Computed values

## intermetallic VMo (Pmmn, No. 59)
LDA results
formation energy: -0.10 eV per atom

## Mg6YSc3Co4 (Cm)
r2SCAN+rVV10 results
formation energy: -0.06 eV per atom

## PbMgAsO4F (C2/c)
r²SCAN results
formation energy: -2.17 eV per atom

## sodium indium rhodium selenide Na4In3RhSe8 (R-3m, No. 166)
PET-OMat-S (machine-learned potential) results
formation energy: -0.76 eV per atom

## yttrium palladium arsenide YPdAs (Pnma, No. 62)
HSE results
remark: doubtful: it includes the strain energy of another functional's geometry
formation energy: -1.46 eV per atom

## NaMg2InSe4 (I-42m)
PBEsol+D3 results
remark: doubtful: it includes the strain energy of another functional's geometry
formation energy: -1.04 eV per atom

## Ti2MoGa2 (P4/mbm)
r2SCAN+SOC results
remark: doubtful: it includes the strain energy of another functional's geometry
formation energy: -0.41 eV per atom

## intermetallic PtCu2 (I4_1/amd, No. 141)
r²SCAN results
formation energy: -0.16 eV per atom